- Ca3Ag3Sb2P (P-62m, #189): PBEsol, at 300 K with vibrations PBEsol volume at 300 K including vibrational effects 22.79 Å3/atom
- SrRhHgH (P-6m2, #187): PBEsol, at 300 K with vibrations PBEsol volume at 300 K including vibrational effects 18.25 Å3/atom